{"compound": "H-covered (110) surface of diamond", "system": "neutral Ge atom on C's site, 1.07 nm² supercell", "method": "r2SCAN+rVV10", "net Bader charge on the Ge atom in the outermost atomic layer [e]": 1.50, "Ge Bader charge, second atomic layer [e]": 1.66, "q_Bader(Ge), third atomic layer [e]": 1.69, "QTAIM charge of the Ge atom in the fourth atomic layer [e]": 1.70, "net Bader charge of the germanium atom in the fifth atomic layer [e]": 1.70}